According to r2SCAN with HSE06 band edges, hydrogen at an interstitial site in wurtzite-derived Zn₃WN₄ (at the allowed chemical potentials that minimize its formation energy) has an E_form (E_F at midgap) of 1.50 eV. At the r2SCAN with HSE06 band edges level, Hf on Ca's site in Sr3CaHf4O12 (space group Pm) (in the growth that favours it most) shows an E_form (E_F at midgap) of -1.74 eV. At the r2SCAN+rVV10 with HSE06 band edges level, a sulfur-site vacancy in 3R-MoSeS (space group #160) (at the allowed chemical potentials that minimize its formation energy) shows an E_form (E_F at midgap) of 1.76 eV. At the r2SCAN with HSE06 band edges level, antisite mercury on the rhodium sublattice in HgRh₂Se₄ (space group #227) (at the allowed chemical potentials that minimize its formation energy) (remark: further charges may be stable) shows an E_form (E_F at midgap) of 1.45 eV.